Calculated properties

We ran r2SCAN on ordered Cs0.5K1.5S in Ibam, no. 72 and found that its conduction-band effective mass is 0.38 mₑ. We ran GW (G0W0 from r2SCAN) on Al3AsS3 in Cm, no. 8 and found that its calculated minimum direct band gap is 2.849 eV and its optical transition energy (median) is 7.461 eV. We ran HSE06 on MgCoAu2B in P4/mmm and found that its V/N is 15.0 Å3/atom. When Y6WS12 in R-3 is calculated with PET-OMAD-S (machine-learned potential), the incompressibility is 64 GPa. When In4Ga2P3As3 in P-4m2, no. 115 is calculated with r2SCAN, the incompressibility is 68 GPa. When MgCdZn2S4 in R3m, no. 160 is calculated with LAK (remark: doubtful: it includes the strain energy of another functional's geometry), the formation energy is -1.19 eV/atom. When AgBiS in P1, no. 1 (4 GPa) is calculated with PBEsol, the V/N is 23.0 Å3/atom. When CaMg5As4 in P-3m1, no. 164 is calculated with PBEsol, the softest optical mode frequency at q = 0 (negative if unstable) is 64.24 cm⁻¹. When GeAs4S7 in P-3m1, no. 164 (with the lattice vectors of GeSb4S7) is calculated with HSE06 (remark: doubtful), the hole effective mass mh* harmonically averaged over directions is 0.945 mₑ. When La2NiGaO6 in C2/m (spins alternating (001) planes) is calculated with HSE06, the maximum site-projected spin moment is 0.927 μB. When C2H6N4Se2 in P21/c (at 4.5 GPa) is calculated with BEEF-vdW, the calculated band gap Eg is 0.98 eV. When Ni2CoAl3 in P3m1, no. 156 is calculated with MACE-MPA-0 (machine-learned potential), the formation energy is -0.22 eV/atom. When PdCuAsO in P4/nmm, no. 129 (+1.5% isotropic strain within the (001) plane) is calculated with PBEsol, the V/N is 16.5 Å3/atom. We ran optPBE-vdW on NbV4Ir in F-43m, no. 216 and found that its near-Fermi-level density of states (DOS, window half-width ≈ 0.2 eV) is 1.343 states/eV per atom. We ran PET-OMat-S (machine-learned potential) on Mo2Ru3Ni3 in P-6m2, no. 187 and found that its Voigt–Reuss–Hill shear modulus is 107.8 GPa, its E_VRH is 283.1 GPa, its second-order elastic constant C11 is 388.6 GPa, its second-order elastic constant C12 is 184.8 GPa, its second-order elastic constant C13 is 171.7 GPa and its second-order elastic constant C33 is 440.1 GPa. In experiments on CO2 (dry ice, Pa-3) at ambient pressure, the density is 1560 kg/m³. We ran HSE06+D3 on CO2-III in Cmce (at 2 GPa) and found that its lattice constant a is 5.229 Å, its b lattice parameter is 4.681 Å, its unit cell dimension c is 6.316 Å, its theoretical density is 1.891 g cm⁻³, its average nearest-neighbour interatomic distance is 1.161 Å and its minimum first-shell distance around C is 1.161 Å.